Crystal  Space group  Case  Method  Calculated minimum direct energy gap [eV]
MgZnW2O8  P2  -1% biaxial strain in the (001) plane  PBE0@PBE  5.617